[ωB97M-V//PBE0-D3(BJ)] gas-phase reaction AsMe2(SiMe3) → AsMe2 + SiMe3: bond dissociation enthalpy at 298 K = 277.7 kJ/mol, Gibbs energy of reaction at 298 K and 1 bar = 225 kJ/mol, Gibbs energy of reaction at 500 K and 1 bar = 189 kJ/mol, Gibbs energy of reaction at 700 K and 1 bar = 153 kJ/mol
[r2SCAN-D4//ωB97X-D3(BJ)] dissociative ionization of gaseous GeH3Cl into GeH2Cl + H⁺ + 2 e⁻ by electron impact (remark: not checked against measurements): thermochemical threshold energy at 0 K = 16.99 eV
[HISS] β-Si3N4 [P63/m, No. 176], interstitial Rh atom (Rh_i), M_tot = 1 μ_B at q = -2, M_tot = 0 μ_B at q = -3 (remark: one charge is never the lowest (negative U); the same atoms are lower as another defect; such values missed their lab check): relaxation energy (charge -2, from the geometry of charge -3) = 1.01 eV, Huang Rhys factor (charge -2, from the geometry of charge -3) = 22, effective phonon energy (charge -2, along the -2/-3 configuration coordinate) = 40 meV, relaxation energy (charge -3, from the geometry of charge -2) = 1.49 eV, Huang Rhys factor (charge -3, from the geometry of charge -2) = 21, effective phonon energy (charge -3, along the -2/-3 configuration coordinate) = 67 meV
[ωB97M-V//ωB97X-D3(BJ)] the gas-phase dissociation VMe⁺ → V⁺ + CH3 (remark: not checked against measurements; a structure keeps a stray imaginary mode): dissociation energy at 0 K = 2.17 eV
[r2SCAN+rVV10//rev-vdW-DF2] the reaction cyclo[CCHCHCH(O)CHCH]* + O* → cyclo[CCCHCH(O)CHCH]* + OH* on Ru(10-15) (remark: not checked against measurements): reaction energy (each species adsorbed separately) = 0.29 eV
[rev-vdW-DF2] SiBrCl3 adsorbate on Mo5Si3(110), Si-terminated (remark: this method missed its lab check on binding energies): harmonic free energy of adsorption at 10 Pa (200 °C) = 0.82 eV, harmonic free energy of adsorption at 10 Pa (300 °C) = 1.07 eV, harmonic free energy of adsorption at 10 Pa (400 °C) = 1.32 eV
[r2SCAN+rVV10] zinc blende Al0.67Sc0.33N with Y on 4.17% of the cation sites, stress-free, one quasi-random Al30Sc16Y2N48 cell: mean Bader charge of Al = 2.48 e, mean Bader charge of Sc = 1.86 e, mean Bader charge of Y = 1.95 e, mean Bader charge of N = -2.25 e
[PBE0-D3(BJ)//ωB97X-D3(BJ)] gas-phase silyl group transfer between MoBr4 and SiH4 producing Mo(SiH3)Br3 and HBr (remark: not checked against measurements): reaction enthalpy at 298 K = 86.8 kJ/mol
[PBEsol] Ti-doped tetragonal Hf0.5Zr0.5O2 (P42/nmc) with 6.25% of the cation sites substituted, coherent with the (111) plane of the polar phase at +1% biaxial strain, in its own most stable orientation, one SQS supercell (Hf15Zr15Ti2O64) (remark: the same calculation in r2SCAN+rVV10 missed its lab check): energy relative to the polar Pca21 film = 32.8 meV per formula unit
[r2SCAN+rVV10//rev-vdW-DF2] the reaction cyclo[CH(O)CHCHCHCHCH]* → C6H6* + O* on Rh(111) (remark: not checked against measurements; the slab's lower magnetic state isn't used): reaction energy (each species adsorbed separately) = -1.07 eV
[harmonic transition-state theory on optB88-vdW//rev-vdW-DF2] SiHOC(CH3)(CHC(CH3)(O))* → acac* + SiH* on the Si-terminated (011) surface of MnP-type RhSi (b < a < c), acac: acetylacetonate (remark: the same calculation in rev-vdW-DF2 missed its lab check on barriers): log10 of the forward rate constant in s⁻¹ (200 °C) = -0.2, log10 of the forward rate constant in s⁻¹ (300 °C) = 2.4, log10 of the forward rate constant in s⁻¹ (400 °C) = 4.3, log10 of the backward rate constant in s⁻¹ (300 °C, per site at unit coverages) = 11.5
[LAK + Boltzmann transport with a constant mean free path] Hf5Ge3 [P63/mcm, No. 193], r2SCAN lattice parameters and atomic positions (remark: the same calculation in r2SCAN missed its lab check): ordinary weak-field Hall coefficient at 295 K (negative if electron-like) (field along a) = -2.04 ×10⁻¹⁰ m³/C, ordinary weak-field Hall coefficient at 295 K (negative if electron-like) (field along c) = 2.39 ×10⁻¹⁰ m³/C, ordinary weak-field Hall coefficient at 295 K (negative if electron-like) (averaged over directions) = -0.563 ×10⁻¹⁰ m³/C
[PBEsol] Si(001)-(2×1) slab with the remaining surface sites passivated by hydrogen, band of the antisymmetric C-H stretch of CH3 bonded to Ge (2 modes per cell) at the reacting site after the step SiH3CH3(g) → SiH3* + CH3* (at the two atoms of one dimer (bare Ge and bare Ge)), A_cell = 2.4 nm² (remark: the product may have lower forms): harmonic wavenumber (intensity-weighted mean) = 3061 cm-1
[optB86b-vdW] WSSe/WSe2 heterobilayer with AbA CbC stacking (top layer S-W-Se from the bottom up), stacking listed bottom to top, anions in uppercase, layers strained to a common in-plane lattice constant (remark: not checked against measurements; sensitive to the choice of valence shells): energy relative to AbA BaB stacking = 18.68 meV per unit cell, interlayer spacing between the facing atomic planes = 3.192 Å
[r2SCAN+rVV10] organosilicate glass (SiCOH) in porous form (methyl:Si = 2:3, cell formula Si27C18O45H54), reaction Si-O + H2O → Si-OH + H-O of one molecule with one Si-O bond, scission of a representative 1.62 Å bond, with 3 O and 1 C around the attacked silicon and 2 Si subtending 141° at the leaving oxygen (remark: this method missed its lab check on reaction energies; the glass is a bond-switching model): reaction energy (from the free gas and the empty glass, negative if favourable) = 0.15 eV
[r2SCAN+rVV10] Ti-substituted Pca2₁ ZrO2, 9.38% of cation sites, zero external stress, single Zr29Ti3O64 SQS cell, concerted ferroelectric switching by O migration across the cation layers via Pbcm (remark: this method missed its lab check; real films switch at far lower fields): intrinsic coercive field from the path's steepest slope (forward) = 12.0 MV/cm, intrinsic coercive field from the path's steepest slope (backward) = 12.1 MV/cm
[HSE06] corundum (Al2O3), defect pair of a missing O atom and O-site C (v_O–C_O), most stable configuration of each charge state (remark: the supercell may bias an open shell's anisotropy; not checked against measurements): slope of the formation energy with tensile biaxial strain in the (001) plane (charge +1, Fermi level at the valence band top) = -173 meV/%, slope of the formation energy with tensile strain under uniaxial stress along [100] (charge +1, Fermi level at the valence band top, minimum over orientations) = -96 meV/%, slope of the formation energy with tensile strain under uniaxial stress along [100] (charge +1, Fermi level at the valence band top, maximum over orientations) = -30 meV/%
[ωB97M-V/SMD//B3LYP-D4] Si–N bond cleavage by aqueous OH⁻ in the silicon nitride cluster model SiF3-N(SiH3)2, plus 3 explicit H2O, etchant conc. 1 M, proceeding associatively (remark: this method missed its lab check; no saddle was found, so a constrained structure stands in for it): electronic energy of the first transition state relative to the separated reactants (Si-O forms and H transfer) = -26.7 kJ/mol
[HSE06 on r2SCAN+rVV10 geometries] o-HfO2 (Pca2₁, polar), (101) growth plane, -2% biaxial strain (remark: not checked against measurements): calculated band gap = 6.16 eV
[r2SCAN + spin-orbit coupling] Rh5Ti3 [Pbam, No. 55], r2SCAN-optimized geometry with lattice parameters c < a < b: mean Fermi velocity = 3.53 ×10⁵ m/s
[LAK on r2SCAN geometries] a-InGaZnO (In:Ga:Zn = 5:1:6), In atom (bonded to 5 O at 2.08 to 2.27 Å), defect-free, melt-quenched sample 3 (remark: such values missed their lab check, which had only other elements; a learned potential made the glass): quadrupole coupling C_Q of ¹¹⁵In = 262 MHz
[rev-vdW-DF2] decomposition of surface-bound AlH2Cl to surface-bound AlHCl and hydrogen adatom on Mo(110) (remark: this method puts whole depositions too far uphill): reaction energy (each species adsorbed separately) = -0.25 eV
[RPBE] Ni [Fm-3m, No. 225], Ni-site Co impurity at the edge dislocation (b = 1/2⟨110⟩), 1/2⟨110⟩(111) slip system, dislocation line along ⟨112⟩, one defect every 8.7 Å along the dislocation: distance from Co to its nearest atom (at the core) = 2.43 Å, Löwdin charge of Co (at the core) = 0.30 e, Hirshfeld moment of Co (at the core) = 1.86 μB, distance of its best site from the core's centre = 1.2 Å, excess Voronoi volume of its best site in the clean core = 5.1 %
[RPA+rSE@PBEsol//r2SCAN+rVV10] clean monoclinic ZrO2(-111) substrate after WF6 adsorption, 0.75 intact molecules per nm² (remark: not checked against measurements; at best metastable, as a reacted form is lower in r2SCAN+rVV10): adsorption energy (negative if bound) = -2.25 eV